Simulation summary

HSE06-D3(BJ)//r2SCAN+rVV10 with a ωB97M-V cluster correction run on H-covered Si(001)-2×1 with unrebonded SB steps, reaction SnCl4(g) + H* → SnCl3* + HCl(g) (exchange with a surface group; the two bonds swap partners) at a surface Si atom at a step's edge, 4.73 nm² cell (remark: not checked against measurements) finished: energy barrier measured from the adsorbed state = 2.00 eV, apparent activation energy (TS relative to the separated reactants) = 1.51 eV, activation energy of the reverse reaction starting from the adsorbed products = 1.90 eV, overall activation energy, largest rise from any state to a later one, with desorption included = 2.00 eV